Calculated properties

crystal & space group & system & theory & remark & result \\
\hline
gaseous Ni(dmamp)2 & - & name: bis(1-dimethylamino-2-methyl-2-propoxo)nickel & G0W0@ωB97X-D3(BJ)//ωB97X-D3(BJ) & not checked against measurements & vertical ionization energy from occupied level 19 (counted from the HOMO, degenerate levels as one) 14.8 eV; vertical ionization energy from occupied level 20 (counted from the HOMO, degenerate levels as one) 15.6 eV; vertical ionization energy from occupied level 21 (counted from the HOMO, degenerate levels as one) 16.2 eV; vertical ionization energy from occupied level 22 (counted from the HOMO, degenerate levels as one) 16.3 eV; vertical ionization energy from occupied level 23 (counted from the HOMO, degenerate levels as one) 16.5 eV; vertical ionization energy from occupied level 24 (counted from the HOMO, degenerate levels as one) 17.5 eV \\
clean RuAl(110) slab & - & surface Ru atom (bonded to 6 Al and 4 Ru, and to Ru of the adsorbate; 0.1 Å above the adsorbate-free surface's top heavy atom; Ru-Al 2.56 to 2.66 Å, Ru-Ru 2.97 to 3.07 Å, Ru-adsorbate Ru 2.35 Å) beside intact adsorbed (benzene)(1,3-cyclohexadiene)ruthenium, coverage 1.00 per nm² & RPBE ΔSCF on r²SCAN+rVV10 geometries & its lab check passed, but had no case like this; partly dissociated, with a bond stretched by over 18%; its calibration, in a metal, may not carry over; at best metastable, as a reacted form is lower & Ru 3d5/2 BE (vs. EF, one-point calibration to experiment) 279.09 eV \\
dangling bond on a silicon atom with two Si and one O nearest neighbors, in the vicinity of the Al₂O₃/Si(001) interface & - & 0.6 Å into the Si from interface 1, the upper (001) face of Si against Al2O3, total charge 0, reaction: among the atoms of Si-H + HCl, a step that breaks Si-H and O-H and forms Si-Cl, Al-O and H-H & HISS & one path at one site in one model; the products have a lower arrangement; not checked against measurements & reaction energy, ΔE 0.65 eV \\
indium zinc oxide (amorphous, 2 In per 1 Zn) & - & O atom (bonded to 4 In; to 3 In without the defect; 2.64 Å from the defect) at an O vacancy (charge +2; the missing O was bonded to 3 In; nearest metals In at 2.3 Å, In at 2.3 Å, In at 2.4 Å, Zn at 3.1 Å and In at 3.6 Å) & LAK on r²SCAN geometries & such values missed their lab check; a learned potential made the glass & ¹⁷O quadrupolar coupling constant C_Q 2.90 MHz \\
the gas-phase abstraction SnCl2 + SiCl3 → SnCl + SiCl4 & - & - & PBE0-D3(BJ)//ωB97X-D3(BJ) & the same calculation in ωB97M-V missed its lab check on activation energies & enthalpy of the doublet transition state relative to the separated reactants at 298 K -37.5 kJ/mol \\
unmodified AlN (10-10) surface & - & ordered monolayer of the phosphonic acid C6H6F9O3P (R-PO(OH)2 → RPO3H* + H*, R = 1H,1H,2H,2H-perfluorohexyl, H* on a surface anion), 3.24 molecules per nm², 1 per cell & r²SCAN+rVV10 on rev-vdW-DF2 geometries & this kind of calculation missed its lab check; such changes were mostly too negative; protons moved, so the layer isn't quite the equation's product & vacuum level shift ΔE_vac on coating, excluding band bending 2.73 eV \\
cubic diamond (C) & - & substitutional molybdenum (Mo_C), charge +1, spin 1/2, about C2v symmetry, nucleus: Mo with 12 C at 1.85 to 2.57 Å, part of the defect and with the most spin & DD-PBE0 on HSE06 geometries & - & spin density integrated over the atom's Voronoi cell 0.750 electrons \\
β-Ga₂O₃ & - & gallium-site osmium (Os_Ga), charge +2, spin 3/2, on the Ga site with 6 O at a mean 2.00 Å, about Cs symmetry, nucleus: Ga with 6 O at 1.90 to 2.19 Å, 3.14 Å from the atom with the most spin, mean of 2 alike & DFT-HSE06 & the sign means little, as η is near 1 & ⁶⁹Ga quadrupole coupling constant -14.9 MHz; nuclear quadrupole coupling asymmetry η 0.97 \\
an O vacancy with 2 N in place of 2 O beside it near the interface of amorphous SiO2 on amorphous InGaZnO4 & - & 0.7 Å into the amorphous InGaZnO4 from interface 2 & DFT-HSE06 & one site in one model; one charge is only metastable; its depth differs with its charge; this method missed its lab check & thermodynamic transition level ε(+3/+2) relative to the valence band maximum of amorphous InGaZnO₄ -0.05 eV; thermodynamic transition level ε(+1/0) relative to the valence band maximum of amorphous InGaZnO₄ 2.73 eV; thermodynamic transition level ε(0/-1) relative to the valence band maximum of amorphous InGaZnO₄ 3.76 eV; thermodynamic transition level ε(0/-2) relative to the valence band maximum of amorphous InGaZnO₄ 3.19 eV \\
CuAl & C2/m, #12 & Cl at a vacancy of Cu near Cu on Al's site, replacing one 2d Al atom, cell with β = 125° & DFT-r2SCAN & - & distance from the Cl defect atom to the nearest Cu site of the perfect lattice 1.35 Å \\
pristine (100) facet of MgO & - & one impact of a neutral 35 eV Ar atom, incident along the normal, aimed at a point 0.1 Å from the highest atom, which is O, on a line that passes 0.09 Å from O at the top and 0.10 Å from Mg 2.1 Å below the top, slab at 0 K, at the moment of the greatest force on the projectile & PBEsol on r²SCAN geometries & not checked against measurements; one trajectory, not a mean & E_pot relative to the resting slab plus the isolated projectile 11.63 eV \\
H-terminated Si₀.₅Ge₀.₅(100)-(2×1) (one H per dimer atom) & - & B atom (in BCl2; bonded to 2 Cl, and to Si of the surface) of the adsorbed product of the step Si-H* + BCl3 → Si-BCl2* + HCl, coverage 0.82 per nm² & PBEsol ΔSCF on r²SCAN+rVV10 geometries & not checked against measurements; one random arrangement of the alloy; the product may have lower forms; less sure, as electrons probably drifted into a level that the hole pulls down & boron 1s core-electron binding energy shift (ΔCEBE) from B bonded to 3 Cl in gaseous BCl₃ -4.21 eV \\
inward diffusive transport of oxygen at the stepped (211)-oriented Ir surface & - & the most weakly bound atom of an adsorbed layer of 5.5 O atoms/nm² (4 per cell), with the others left on the surface, from its most stable site up to 2.15 Å deep to that 2.15 to 4.3 Å deep & rev-vdW-DF2 & not checked against measurements & overall ΔE‡ (no ZPE correction) 3.27 eV; ΔE_ZPE (transition state minus initial state) -0.03 eV; kinetic prefactor (300 °C) 8.7e+12 s⁻¹ \\
aqueous-phase H₂F₃⁻ attack cleaving the Si–O linkage of a Si(OH)₃-OAs(OH)₂ cluster representing arsenic-doped oxide & - & 3 further explicit waters, etchant at 1 mol/L, associative path & PBE0-D3(BJ)/SMD//B3LYP-D4 & this method missed its lab check; in ωB97M-V/SMD it lies below a neighboring minimum, so is no barrier from that side & G_rel of the 3rd TS (Si–O bond scission with H transfer, T = 25 °C, zero at isolated reactants) 26.1 kJ/mol \\
adsorbate-free Cu (111) facet & - & surface Cu atom (bonded to 8 Cu, and to Al of the adsorbate; level with the adsorbate-free surface's top heavy atom; one of 3 alike) beside the adsorbed product of the step AlMe* → Al* + Me* (earlier: AlMe3 monomer dissociates at its bond to Me, then the fragment gives Me to the face), coverage 1.14 per nm² & PBEsol ΔSCF on r²SCAN+rVV10 geometries & its lab check passed, but had no case like this; the product may have lower forms & Cu 2p3/2 BE (vs. EF, one-point calibration to experiment) 932.71 eV; Cu 2p3/2 BE shift from the substrate signal -0.10 eV \\
reconstructed amorphous SiO₂ with F & - & one impact of a neutral 25 eV Kr atom, incident along the normal, aimed at a point 0.1 Å from the highest Si atom, on a line that passes 0.89 Å from F 0.8 Å above the top and 0.10 Å from Si 0.4 Å below the top, slab at 0 K & r²SCAN molecular dynamics & not checked against measurements; the total energy wasn't well conserved; one trajectory, not a mean; a learned potential made the glass & final kinetic energy of the scattered Kr atom 0.54 eV; E_f/Ei of the scattered Kr 2.1 % \\
interstitial H near the interface of Al2O3 on As-terminated GaAs(001) & - & 8.8 Å into the GaAs from interface 1, the upper As-terminated (001) face of GaAs against Al2O3, bonded to 1 As + 1 Ga at charge +1, bonded to 1 Ga at charge -1 & DFT-HSE06 & one site in one model & total spin magnetization in charge state -1 0.00 μ_B; closest-neighbor bond length of the H atom, to Ga, charge state -1 1.666 Å; IAO atomic charge of H for the defect in charge state -1 -0.19 e \\
the gas-phase dissociative ionization e⁻ + PMe2(NEtMe) → PMe(NEtMe) + CH3⁺ + 2 e⁻ & - & - & ωB97M-V//ωB97X-D3(BJ) & not checked against measurements & thermochemical threshold Eth(0 K) 12.73 eV \\
CdI2-type HfS₂ & - & sulfur-site bismuth (Bi_S) & G0W0@r²SCAN + r²SCAN+rVV10 relaxation energies & spin-orbit coupling matters here, and is left out; a charge may not be stable; not converged with the cell's size; not checked against measurements & (4+/3+) level relative to the valence band maximum 0.43 eV; (0/1−) level relative to the valence band maximum 1.55 eV \\
reaction Al(dmap)(CH3)2* → Al(dmap)(CH3)* + CH3* on Al-terminated NiAl(100) & - & dmap: 1-dimethylamino-2-propoxide & optB88-vdW//rev-vdW-DF2 & the same calculation in rev-vdW-DF2 missed its lab check; no saddle, as the path falls straight to the products; the top lies below the separated reactants or products & energy barrier of the proposed pathway from the adsorbed reactant -0.02 eV; top of the proposed energy profile, with the gas-phase reactant as the zero of energy -2.34 eV \\
adsorbate-free Pd (111) facet & - & C atom (bonded to 2 H, O and C) of intact adsorbed EtOH, coverage 0.95 per nm² & PBEsol ΔSCF on r²SCAN+rVV10 geometries & - & C 1s BE (vs. EF, one-point calibration to experiment) 285.75 eV \\
vitreous TiSi₂O₆ & - & one CH4 molecule, at one cell's lowest site, centred 2.75 Å from the nearest atom of the undisturbed glass, closest contact H to O 2.48 Å & r²SCAN on r²SCAN+rVV10 geometries & not checked against measurements; a learned potential made the glass; bonds of the glass change; counted from a lower form of the glass & ΔE_sol (free gas → dissolved state, negative if exothermic) 0.31 eV \\
N interstitial diffusion within the plane of the Σ3 (112)[1-10] symmetric tilt GB in CsCl-type RhAl & - & - & DFT-PBEsol & not checked against measurements & segregation energy relative to the same defect in bulk RhAl (negative = favourable) -1.99 eV \\
a-In–Ga–Zn–O with cation ratio In:Ga:Zn = 3:1:2 & - & Ga atom (bonded to 4 O; 3.42 Å from the defect) at an O vacancy holding one H (charge +1; as H on metal; the missing O was bonded to 1 In and 2 Zn; nearest metals Zn at 1.9 Å, Zn at 2.0 Å, In at 2.1 Å, In at 3.3 Å and Ga at 3.4 Å) & LAK on r²SCAN geometries & such values missed their lab check; a learned potential made the glass & NQCC C_Q for Ga-71 21.1 MHz \\
Al3Sc & Pm-3m & Hf migration by the vacancy mechanism, starting from Hf on Al's site and a vacancy of Al, whose lowest pair has Hf moved to Sc's site, rich limits set by the pure elements or spontaneous vacancies, ignoring other compounds & PBEsol on r²SCAN geometries & the same calculation in r2SCAN missed its lab check; an upper bound; diffusion in real samples may be far faster & diffusion activation energy at the equilibrium vacancy concentration under Al-rich conditions 2.59 eV; diffusion activation energy at the equilibrium vacancy concentration under Sc-rich conditions 1.96 eV \\
Y-substituted Pbca HfO₂ (antipolar orthorhombic), Y/(all cations) = 6.25%, compensating O vacancy site fraction = 1.56% & - & clamped to the polar phase's (111) plane at -2% biaxial strain, in its own lowest orientation, one quasi-random Hf30Y2O63 cell & r²SCAN+rVV10 & not checked against measurements & relative energy (polar Pca2_1 film = 0) -16.6 meV per formula unit \\
HI(ads) on Ru(0001) with an initial acetylacetonate coverage of 2.5 per nm² & - & 1.59 nm² cell, acac: acetylacetonate & r²SCAN+rVV10//rev-vdW-DF2 & the same calculation in rev-vdW-DF2 missed its lab check on clean surfaces; an adsorbed state may be short-lived; only a state on top of the layer, and a chemisorbed one may have been missed & adsorption energy E_ads (negative = bound) -0.53 eV \\
indium gallium oxide (amorphous, 1 In per 1 Ga) & - & O atom (bonded to 1 In and 2 Ga; 3.43 Å from the defect) at interstitial H (charge -1; as H on metal; nearest metals In at 1.7 Å, Ga at 2.7 Å, In at 2.8 Å, Ga at 2.8 Å and Ga at 3.4 Å) & DFT-r2SCAN & not checked against measurements; a learned potential made the glass; usually not the lowest form at this charge; without the cell's charged background, about 0.2 eV higher per unit of positive charge; with the core hole its sign may differ & initial-state O 1s binding energy relative to the average for oxygen in the defect-free film 0.54 eV; initial-state O 1s core-level shift (CLS) from the same atom's binding energy in the pristine structure 0.06 eV \\
indium zinc oxide (amorphous, 5 In per 1 Zn) & - & O atom (neighbours Zn at 1.92 Å (which has 4 O), In at 2.08 Å (5 O), In at 2.26 Å (6 O); 2.75 Å from the defect) at an O vacancy with one H 2.6 Å away (charge 0; as H on metal; the missing O was bonded to 3 In; the metals nearest to the vacant site are In at 2.0 Å, In at 2.1 Å, In at 2.3 Å, Zn at 3.3 Å and Zn at 3.3 Å) & DFT-r2SCAN & not checked against measurements; a learned potential made the glass; it may ionize in a larger cell; this form is never the stable one in HSE06 & ¹⁷O a_iso -46.3 MHz; smallest-magnitude ¹⁷O A-tensor principal component -35.6 MHz; ¹⁷O hyperfine principal value (intermediate in magnitude) -36.1 MHz; ¹⁷O hyperfine coupling Azz (largest-magnitude principal value) -67.2 MHz \\
a-In–Ga–Zn–O with cation ratio In:Ga:Zn = 4:1:1 & - & O atom (of those within 4 Å) whose 1s level changes most at an O vacancy holding one H (charge +1) & HSE06 on r²SCAN geometries & such values missed their lab check; a learned potential made the glass; some sites include a lasting rearrangement of the glass & mean magnitude of the ¹⁷O quadrupolar coupling constant C_Q over the 3 sites coordinated by 3 In and 1 Zn 2.25 MHz; average absolute quadrupolar coupling constant C_Q of O-17, 4 sites bonded to 4 In 2.12 MHz \\
the transition state of the gas-phase silylation SiH3N(CH3)2 + Si2Cl6 → CH3N(CH3)SiH2SiCl3 + SiHCl3 & - & singlet path & ωB97X-D3(BJ) & - & imaginary frequency magnitude 213 1/cm; Si-Si bond length for the extra bond linking the two reactants 2.76 Å; Mayer bond order of the additional Si–Si bond between the two reactants 0.32; net Hirshfeld charge on the first reactant moiety 0.22 e \\
adsorbed SiH₂Cl₂ on the silicon-terminated (10-12) surface of TaSi₂ already bearing 7.9 CH₃ per square nanometer & - & 1.53 nm² cell & RPBE//rev-vdW-DF2 & the same calculation in rev-vdW-DF2 missed its lab check on clean surfaces; the surface itself rearranges; an adsorbed state may be short-lived; it may split as it lands; the layer has a lower arrangement that the search missed & adsorption energy E_ads (negative = bound) 0.37 eV \\